According to r2SCAN meta-GGA, the magnesium rhodium gallium silicide Mg2Rh4GaSi in No. 123 has an average partial charge on magnesium by Bader partitioning of 1.61 e, an average partial charge on rhodium by Bader partitioning of -1.04 e, an average partial charge on gallium by Bader partitioning of 0.44 e and an average partial charge on silicon by Bader partitioning of 0.50 e.
At the r2SCAN+rVV10 level, ordered Ba0.5Ca0.5I2 in No. 10 shows a ΔHf of -1.9 eV/atom.
According to r2SCAN+rVV10, C6H4Br2S in P21/c has an electron band mass of 6.60 m_e.
According to r2SCAN meta-GGA, Cu5Si2S7 in No. 9 has an imaginary part of the interband dielectric function at 0.5 eV of 14, an imaginary part of the interband dielectric function at 0.75 eV of 3.8, an imaginary part of the interband dielectric function at 1 eV of 1.8, an imaginary part of the interband dielectric function at 1.25 eV of 0.94, an imaginary part of the interband dielectric function at 1.5 eV of 0.54 and an imaginary part of the interband dielectric function at 2 eV of 0.73.